Calculated properties

[r2SCAN] Zr4Al3 (space group P6/mmm) (remark: not checked against measurements): resistivity–mean free path product for transport along a, constant-λ approximation = 21.8 ×10⁻¹⁶ Ω m², resistivity–mean free path product for transport along c, constant-λ approximation = 12.1 ×10⁻¹⁶ Ω m², direction-averaged ρ₀λ product (constant mean free path approximation) = 17.2 ×10⁻¹⁶ Ω m²